Calculated properties

formula, system, method, remark, classical barrier for electron capture at charge state 0 (configuration-coordinate diagram) [eV], "nonradiative electron capture barrier in the Marcus approximation, charge state 0 before capture [eV]", "classical activation energy for hole capture at charge -1, from the CC diagram [eV]", hole capture barrier from Marcus theory (initial charge state -1) [eV]
tetragonal rutile O2Sn, "Bi_Sn defect, net spin 1 μB at charge 0 and 0 μB at charge -1", HISS, "such barriers missed their lab check, and real ones can be far lower", 0.00, 0.00, 1.49, 1.21